Computed values

NaCu2SiS2F3 [P-4] (element: Si) was studied in an NMR calculation (GIPAW in r²SCAN-L, calibrated on measured shifts), where its average ²⁹Si chemical shift equals -67 ppm.